Simulation summary

HSE06-D3(BJ)//r2SCAN+rVV10 run on non-crystalline SiO₂ with 4.1 surface OH per nm², reaction O-H* + O-SbCl2* → (O)2SbCl* + HCl (later ligand exchange; following O-H* + SbCl3 → O-SbCl2* + HCl; the grafted Sb is bonded to one O of the surface), surface supercell of 1.45 nm² (remark: not checked against measurements; one patch of a glass that a learned potential made) finished: reaction energy including product desorption = 0.87 eV, reaction energy with products still adsorbed = 0.41 eV, desorption energy of the gaseous product = 0.46 eV